monoclinic Hf₀.₅Zr₀.₅O₂ (P21/c), lattice-matched to the polar phase's (111) plane under -2% biaxial strain, own minimum-energy orientation, cation disorder from a single Hf₁₆Zr₁₆O₆₄ SQS by r2SCAN+rVV10 (remark: the monoclinic phase is strongly distorted) -> mean BEC of Hf 5.21 e, mean BEC of Zr 5.28 e, mean BEC of O -2.62 e
orthorhombic Pca2₁ HfO₂, film orientation (011), biaxial strain ε = +1% by r2SCAN+rVV10 -> mean BEC of Hf 5.20 e, mean BEC of O -2.60 e